Calculated properties

When Cs2Er2PaS6 (C2/m, monoclinic) is calculated with r²SCAN+rVV10, the mh* (∥ a) is 38 m₀. We ran r2SCAN on Mg4Pt4Si3 (C2/c) and found that its mean atomic volume is 16.8 Å³ per atom. When Zn2MnTa2O8 (C2/c, monoclinic) is calculated with r²SCAN+U, the Mn-site μ_spin magnitude (incl. SOC) is 4.24 Bohr magnetons. We ran r2SCAN on LaMgGa2Al (I-4m2) and found that its bulk modulus B0 is 69 GPa. When Na4BaCl6 (Cmcm, orthorhombic) is calculated with r²SCAN+rVV10, the mean atomic volume is 24.1 Å³ per atom. When BaNiCuGa (R3m, rhombohedral) is calculated with r2SCAN, the C11 is 135 GPa, the C12 is 52.9 GPa, the C13 is 25.7 GPa, the C33 is 95.2 GPa, the C44 is 8.5 GPa and the C14 is -1.9 GPa. When Ca2Au3Ga4 (Cmce, orthorhombic) is calculated with r2SCAN, the intensity reflection coefficient at 450 nm is 65 %, the intensity reflection coefficient at 550 nm is 70 %, the intensity reflection coefficient at 633 nm is 72 % and the intensity reflection coefficient at 650 nm is 72 %. When LiCe4Ge4 (Pnma) is calculated with r2SCAN, the occupation n_5d per Ce atom is 2.1, the occupied Ce 5d band center relative to the Fermi level is -2.12 eV, the occupation n_4f per Ce atom is 1.1, the occupied Ce 4f band center relative to the Fermi level is -0.45 eV, the occupation n_4s per Ge atom is 1.4 and the occupied Ge 4s band center relative to the Fermi level is -8.11 eV. When Y11Ni4In9 (Cmmm, orthorhombic) is calculated with r2SCAN, the modulus of elasticity in shear is 37.1 GPa, the tensile modulus is 94.6 GPa, the Poisson's ratio is 0.28, the ρ_calc is 6.57 g/cc, the incompressibility K is 70.2 GPa and the universal elastic anisotropy (AU) is 0.35. When ThP2N4 (C2, monoclinic) is calculated with r2SCAN, the average QTAIM atomic volume of Th is 18.1 Å3, the average QTAIM atomic volume of P is 6.4 Å3 and the average QTAIM atomic volume of N is 13.7 Å3. When copper(II) fluoride (Pbca, orthorhombic) is calculated with r²SCAN shifted to the HSE06 gap, the zero-frequency electronic refractive index is 1.63, the high-frequency dielectric constant ε∞ is 2.67, the optical constant n at 589 nm is 1.66, the zero-frequency electronic birefringence Δn(0) is 0.150, the refractive-index anisotropy at 589 nm is 0.167 and the Vd is 36. When ScCo4P2 (P4_2/mnm, tetragonal) is calculated with r2SCAN, the formation enthalpy is -0.70 eV/atom.